First-principles data

Cs2CuO2 (No. 191) by r2SCAN+U+rVV10 → net magnetization 0.0 Bohr magnetons per atom
BaV3Au (No. 129) by r2SCAN meta-GGA → net magnetization 0.0 Bohr magnetons per atom